orthorhombic Cr₂FeIr [#71]; r2SCAN + spin-orbit coupling; local orbital moment on Cr for spin quantisation along the a axis: 0.016 μ_B; local orbital moment on Ir for spin quantisation along the a axis: 0.062 μ_B; Ir orbital moment for magnetization along the b axis: 0.030 μ_B
Bi4Te3S3 [R3m], electrons; r2SCAN + spin-orbit coupling (remark: The undoped crystal's own electrons and holes change the coefficient by 10 μV/K or more up to 10¹⁹ per cm³ at 300 K, up to 10²⁰ at 600 K and up to 10²⁰ at 900 K, and the second set's often at heavier doping and lower temperature too. Those values, of which some even have their sign reversed, hang on the gap, and on giving electrons and holes the same relaxation time. r2SCAN usually makes a gap too narrow. HSE06 gives these bands a gap of 0.03 eV); 600 K Seebeck coefficient when doped to 1e+18 carriers per cubic centimeter: 8 μV/K; 600 K Seebeck coefficient when doped to 1e+19 carriers per cubic centimeter: -14 μV/K
tetragonal perovskite strontium tantalum oxynitride; HSE06 + spin-orbit coupling; intrinsic a-axis thermopower at 900 K: -821 μV/K; Seebeck tensor component S_cc at 900 K without doping: 192 μV/K
film of hexagonal ZnS(0001)A [4H polytype] on cubic CaF₂(111); r2SCAN+rVV10; interface separation energy: 0.71 J m⁻²
tetragonal La₂RuSrY [#123]; DFT-r2SCAN; electron count per formula unit in the interstitial region: 0.10
cubic OTi₃Zn₃ [#227]; DFT-r2SCAN; lowest plasmon energy: 14.70 eV
monoclinic Ba₂IrO₁₂Pt₃ [#12]; DFT-r2SCAN; DOS at E_F with SOC: 0.28 per eV per atom
triclinic C₆H₄FeN₃O₄S [#2]; r2SCAN + spin-orbit coupling; Fe orbital magnetic moment (spin quantization axis along [−0.56 0.02 1]): 0.011 μ_B; Fe orbital magnetic moment (spin quantization axis along [−0.52 1 −0.22]): 0.017 μ_B
tetragonal CoCrNi₂ [#119]; DFT-r2SCAN; Θ_CW: -818 K
V2Ru5Ir [Cm]; DFT-r2SCAN; electric field gradient (EFG) V_zz at iridium nuclei: 3.43 ×10²¹ V/m²; Ir quadrupolar asymmetry parameter η_Q: 0.30; magnitude of C_Q(Ir): 67.7 MHz; highest nuclear quadrupole resonance frequency of iridium: 34.4 MHz
monoclinic Gd₂O₁₅W₄ [#14], for T = 300 K; DFT-r2SCAN; a-axis lattice thermal conductivity of a single 100 nm grain: 1.2 W/(m K); b-axis κ_ph within one 100 nm crystallite: 1.1 W/(m K); κ_L along c in a single 100 nm grain: 0.93 W/(m K)
InAlSb2 [R3m], Sb vacancy, site 3a at 0 0 0.62; DD-RSH-CAM (remark: further charges may be stable); charge-state transition level (0/+) referenced to the VBM: 0.25 eV; charge-state transition level (0/+) under the CBM: 0.97 eV; charge-state transition level (-/0) referenced to the VBM: 0.42 eV; charge-state transition level (-/0) under the CBM: 0.81 eV; charge-state transition level (2-/-) referenced to the VBM: 1.08 eV; charge-state transition level (2-/-) under the CBM: 0.15 eV
tetragonal Ca₂PtY [#99]; DFT-r2SCAN; electric field gradient (EFG) V_zz at platinum nuclei: -1.80 ×10²¹ V/m²; Pt quadrupolar asymmetry parameter η_Q: 0.00
tetragonal Cu₂HgSe₄Si [#121]; HSE06 + spin-orbit coupling; intrinsic a-axis thermopower at 600 K: -534 μV/K; intrinsic a-axis thermopower at 900 K: -360 μV/K; Seebeck tensor component S_cc at 600 K without doping: -466 μV/K; Seebeck tensor component S_cc at 900 K without doping: -301 μV/K
B2 CdSm; DFT-r2SCAN; energy above the convex hull: 0.0 meV atom⁻¹
ZnAs [Pbca], S on As's site; DFT-HSE06; charge-state transition level (-/+) referenced to the VBM: 0.62 eV; charge-state transition level (-/+) under the CBM: 0.28 eV